{"formula": "Ba2LaO6Zr", "sg": "No. 12", "case": "external pressure of 8 GPa", "xc": "r2SCAN+SOC", "density of states within about 0.2 eV of the Fermi level [states/eV per atom]": 0.750}
{"formula": "ordered NbW0.5Mo0.5", "sg": "No. 225", "xc": "GGA-PBEsol", "volume [Å³ per atom]": 16}
{"formula": "In2LuAlSe5S", "sg": "P1", "xc": "HSE", "remark": "doubtful: it includes the strain energy of another functional's geometry", "energy of mixing from In2LuAlS6 and In2LuAlSe6 in the R3 structure [meV/atom]": -0.279}
{"formula": "ordered GaP0.5Sb0.5", "sg": "No. 115", "xc": "PET-OMAD-S (machine-learned potential)", "volume [Å³ per atom]": 24}
{"formula": "AuGa2Mg4Pt3", "sg": "No. 5", "xc": "PET-OMAD-S (machine-learned potential)", "remark": "without LO-TO splitting", "highest zone-center phonon [cm⁻¹]": 291}
{"formula": "C2N3Zr5", "sg": "No. 187", "xc": "PET-OMat-S (machine-learned potential)", "elastic constant C44 [GPa]": 17.73, "Poisson's ratio (Hill average)": 0.360}
{"formula": "kotulskite (palladium monotelluride)", "sg": "No. 194", "case": "(10-10) in-plane biaxial strain of +1.2%", "experiment": "unstrained PdTe (NiAs type, P63/mmc): band gap = 0 eV (a metal, no gap)", "xc": "GGA-PBEsol", "calculated band gap [eV]": 0.0}
{"formula": "1T-NbSe2", "sg": "P-3m1", "xc": "GFN1-xTB (tight binding)", "density of states within about 0.4 eV of the Fermi level [states/eV per atom]": 1.040}
{"formula": "Ba4SbTe2I", "sg": "I4/mmm", "xc": "HSE", "formation energy [eV per atom]": -1.8}
{"formula": "ordered Cd0.5Zn0.5O", "sg": "No. 122", "xc": "GGA-PBEsol", "calculated band gap [eV]": 0.0}
{"formula": "SnTiZr", "sg": "No. 129", "xc": "r²SCAN", "density of states within about 0.2 eV of the Fermi level [states/eV per atom]": 0.904, "Drude plasma energy (mean over directions) [eV]": 3.468, "Drude plasma energy (in the basal plane) [eV]": 4.060, "Drude plasma energy (along c) [eV]": 1.764, "resistivity times mean free path, ρλ (mean over directions) [10⁻¹⁶ Ω m²]": 14.21, "resistivity times mean free path, ρλ (in the basal plane) [10⁻¹⁶ Ω m²]": 10.43}
{"formula": "ordered WS0.75Se1.25", "sg": "No. 156", "case": "(0001) in-plane biaxial strain of +1.2%", "xc": "r2SCAN+D3(BJ)", "volume [Å³ per atom]": 20}
{"formula": "CoWF6", "sg": "R-3", "xc": "r²SCAN", "volume [Å³ per atom]": 13}
{"formula": "CsCl-type potassium hydride", "case": "(001) in-plane biaxial strain of -1.2%", "xc": "r²SCAN", "calculated smallest direct gap [eV]": 4.083}
{"formula": "Au2CsPSe4", "sg": "No. 23", "case": "external pressure of 1.5 GPa", "xc": "HISS", "lowest optical phonon at the zone centre (negative if imaginary) [cm⁻¹]": 11.87}
{"formula": "KY2FeO6", "sg": "R-3", "xc": "GGA-PBEsol", "magnetic moment [μB per atom]": 0.3}